## Cs3IrBr7 (P4/mbm, #127), iridium-193 Mössbauer spectra
r2SCAN+rVV10 results
quadrupolar splitting for Ir: -5.91 mm/s
EFG tensor eigenvalue Vzz for Ir: -38.3 ×10²¹ V/m²
EFG asymmetry (Ir): 0.01